Simulation summary

Task: estimate the PBEsol result for Te<sub>I</sub> (next to 2 In, 3 Rb and 1 Tl) in I<sub>4</sub>InRb<sub>2</sub>Tl (space group P2/m) (1 in 16).
Answer: net spin magnetic moment per cell 1 Bohr magnetons and maximum local spin moment 0.223 Bohr magnetons

Q: What does r²SCAN give for Va<sub>V</sub><sup>0</sup> in S<sub>4</sub>SnV (space group Imma) (36-atom cell)?
A: The average outward breathing displacement of the defect's nearest neighbours is 0.192 angstrom and the maximum host-atom displacement is 0.354 angstrom.

Q: What does LDA give for Ca<sub>2</sub>Ga<sub>9</sub>Sr (space group R-3m)?
A: The enthalpy of formation is -0.43 eV per atom.

Q: What does MACE-MPA-0 (machine-learned potential) give for HfMoN<sub>6</sub>Zr<sub>4</sub> (space group Pm)?
A: The enthalpy of formation is -1.51 eV per atom.

Q: What does MS0 give for P<sub>Mg</sub> in lithium niobate-type MgO<sub>3</sub>Ti (1 in 8)?
A: The calculated HOMO-LUMO gap is 0.000 eV.

Task: estimate the r²SCAN result for v<sub>La</sub><sup>0</sup> in LaSe<sub>2</sub>Tl (space group R-3m) (28-atom cell).
Answer: average outward breathing displacement of the defect's nearest neighbours 0.303 angstrom and maximum host-atom displacement 0.305 angstrom

Task: estimate the HSE06+D3 result for a two-dimensional crystal of I<sub>2</sub>Se<sub>2</sub>Zr (space group C2/m) (1 layer).
Answer: CBM depth below vacuum 4.19 eV

Task: estimate the r²SCAN result for Rh<sub>Ti</sub> (3-fold site) in C<sub>5</sub>Ti<sub>8</sub> (space group R-3m) (1 in 16).
Answer: electronic DOS in a window of about ±0.4 eV centered on the Fermi energy 0.505 states/eV per atom

Task: estimate the PET-OMat-S (machine-learned potential) result for IrMgRuSn (space group F-43m).
Answer: Voigt–Reuss–Hill shear modulus 88.89 GPa, isotropic Young's modulus in the Voigt–Reuss–Hill (VRH) scheme 227.2 GPa, C<sub>11</sub> 269.7 GPa, C<sub>12</sub> 121.4 GPa, C<sub>44</sub> 100.3 GPa and VRH Poisson's ratio 0.278

Task: estimate the r²SCAN result for AlZn (space group P4/mmm).
Answer: a-axis length 2.799 angstrom, unit-cell parameter c 3.911 angstrom, ρ<sub>calc</sub> 5.006 g/cm^3, ⟨d<sub>NN</sub>⟩ 2.782 angstrom and minimum atomic pair distance r<sub>min</sub> 2.782 angstrom

Task: estimate the r2SCAN+D3(BJ) result for S<sub>W</sub><sup>0</sup> (site 2 of 2) in Nb<sub>2</sub>S<sub>7</sub>TeW<sub>2</sub> (space group P3m1) (36-atom cell) (remark: doubtful: the cells may differ in a second way, such as a distortion that only some of them made, so their differences needn't come from the stated change).
Answer: maximum host-atom displacement 0.173 angstrom

Task: estimate the MACE-MPA-0 (machine-learned potential) result for v<sub>Ti</sub><sup>0</sup> (site 1 of 2) in N<sub>2</sub>Ti<sub>4</sub>Zr (space group R-3m) (28-atom cell, from the pure elements).
Answer: defect formation enthalpy ΔH<sub>f</sub> 3.31 eV

Task: estimate the HSE06 result for Se substituting for Te in AgTeF6 (space group P-31c) (1 in 4).
Answer: electronic DOS in a window of about ±0.4 eV centered on the Fermi energy 0.162 states/eV per atom

Task: estimate the r2SCAN+rVV10 result for a sheet of WMo2S3Te3 (space group Cm) (1 layer) (remark: doubtful).
Answer: IP 6.03 eV

Q: What does r2SCAN+D3(BJ)-ATM give for BaGaAl (space group P-6m2)?
A: The electronic DOS in a window of about ±0.2 eV centered on the Fermi energy is 0.577 states/eV per atom and the mean Fermi velocity ⟨v<sub>F</sub>⟩ is 3.336 10⁵ m/s.

Task: estimate the r²SCAN result for a (110)-oriented C<sub>2</sub>PtU<sub>2</sub> surface (space group I4/mmm) (7.4 Å film).
Answer: magnetization M 0.76 μB per atom

Task: estimate the PBEsol+DMFT result for AgF<sub>6</sub>RhTl (space group P312).
Answer: maximum long-time d-shell magnetic moment in the paramagnetic phase 0.000 Bohr magnetons and highest instantaneous on-site magnetic moment of the d electrons 0.885 Bohr magnetons

Q: What does r2SCAN+SOC give for Mo substituting for W (next to 8 V) in V5W4 (space group P-3m1) (1 in 16) (remark: doubtful: it includes the strain energy of another functional's geometry)?
A: The energy of substitution is -0.11 eV.

Q: What does r2SCAN+D3(BJ) give for Al<sub>6</sub>CdIn<sub>5</sub>N<sub>12</sub> (space group Amm2) (close pair)?
A: The energy change ΔE on forming the pair from isolated defects is -0.009 eV.

Task: estimate the HSE06 result for a (11-20)-oriented MoPd<sub>3</sub> surface (space group R-3m) (6.9 Å film).
Answer: E<sub>vac</sub> − E<sub>F</sub> 4.42 eV

Q: What does HSE06 give for Fe<sub>B</sub> in wurtzite BN (1 in 36)?
A: The a-axis length is 2.556 angstrom, the unit-cell parameter c is 4.223 angstrom, the mean distance between the dopant and its 4 nearest neighbours is 1.812 angstrom and the relative change in volume per atom is 2.493 %.

Q: What does HSE06 give for a (100)-oriented Ir<sub>3</sub>Zn<sub>7</sub> surface (space group C2/m) (6.7 Å film)?
A: The calculated band gap is 0.00 eV.

Task: estimate the HLE17 result for Sn substituting for Fe in ε-FeSi (space group P213) (1 in 16) (remark: doubtful).
Answer: calculated HOMO-LUMO gap 0.000 eV

Task: estimate the HSE06 result for a (100)-oriented Cd<sub>3</sub>Se<sub>4</sub>Sn surface (space group I-42m) (6.2 Å film).
Answer: ⟨d<sub>NN</sub>⟩ 2.530 angstrom, geometric slab thickness excluding atomic radii 6.771 angstrom and minimum atomic pair distance r<sub>min</sub> 2.460 angstrom

Q: What does BEEF-vdW give for a (100)-oriented Au<sub>2</sub>CuIn surface (space group I4/mmm) (8.3 Å film) (remark: doubtful: it includes the strain energy of another functional's geometry)?
A: The surface energy γ is 0.69 J/m2.

Task: estimate the PBEsol result for Pt<sub>4</sub>Sc<sub>2</sub>Zn<sub>3</sub> (space group C2/m).
Answer: electronic DOS in a window of about ±0.4 eV centered on the Fermi energy 0.333 states/eV per atom

Q: What does HSE06 give for a (11-20)-oriented F<sub>3</sub>Ni surface (space group R-3) (9.6 Å film)?
A: The magnetization M is 0.25 μB per atom.

Task: estimate the PBEsol result for a (110)-oriented BaCuSn surface (space group C2/m) (8.3 Å film).
Answer: surface energy γ 0.88 J/m2

Q: What does HSE06 give for a neutral Pd vacancy (site 5 of 7) in Pd14ZnAs (space group Amm2) (32-atom cell, from the pure elements) (remark: doubtful: it includes the strain energy of another functional's geometry)?
A: The defect formation enthalpy ΔH<sub>f</sub> is 1.23 eV.

Task: estimate the r2SCAN+rVV10 result for Co<sub>W</sub> in Al<sub>5</sub>W (space group P6<sub>3</sub>22) (25% Co).
Answer: electronic DOS in a window of about ±0.4 eV centered on the Fermi energy 0.309 states/eV per atom

Task: estimate the HSE06 result for Ca<sub>2</sub>Ga<sub>4</sub>GeLaSi<sub>3</sub>Y (space group Cm).
Answer: enthalpy of formation -0.59 eV per atom

Q: What does r2SCAN+SOC give for a (100)-oriented Ag<sub>8</sub>Sn<sub>3</sub> surface (space group C2/m) (4.5 Å film)?
A: The calculated band gap is 0.00 eV.